When gaseous CrMe2⁺ (rearranged, cation of: dimethylchromium) is calculated with ωB97M-V//ωB97X-D3(BJ), the ground-state spin multiplicity is 6. We ran ωB97M-V//ωB97X-D3(BJ) on gaseous CBrI2⁺ (cation of: bromodiiodomethyl radical) and found that its ground-state spin multiplicity is 1. When gaseous CH2NH2⁻ (anion of: aminomethyl radical) is calculated with ωB97M-V//ωB97X-D3(BJ) (remark: the ion is at best metastable), the ground-state spin multiplicity is 1. When gaseous Ru(CH3C(CH2)CHC(CH2)CH2)(EtCp) is calculated with ωB97M-V//ωB97X-D3(BJ), the ground-state spin multiplicity is 2. We ran ωB97M-V//ωB97X-D3(BJ) on gaseous FeS2⁺ (rearranged, cation of: iron disulfide) (remark: spin-contaminated) and found that its ground-state spin multiplicity is 4. When gaseous P(OH)2 is calculated with ωB97M-V//PBE0-D3(BJ), the ground-state spin multiplicity is 2. We ran ωB97M-V//ωB97X-D3(BJ) on gaseous ZrF(NH2)⁻ (anion of: amidofluorozirconium) and found that its ground-state spin multiplicity is 2. We ran ωB97M-V//ωB97X-D3(BJ) on gaseous MoBr(CO)3⁺ (cation of: bromotricarbonylmolybdenum) and found that its ground-state spin multiplicity is 3. We ran ωB97M-V//ωB97X-D3(BJ) on gaseous HfI3 and found that its ground-state spin multiplicity is 2. When gaseous OsCp⁻ (anion of: (cyclopentadienyl)osmium) is calculated with ωB97M-V//ωB97X-D3(BJ) (remark: a ground state's spin is unsure), the ground-state spin multiplicity is 3. When gaseous MoCl2(OMe)⁺ (cation of: dichloro(methoxo)molybdenum) is calculated with ωB97M-V//ωB97X-D3(BJ), the ground-state spin multiplicity is 3.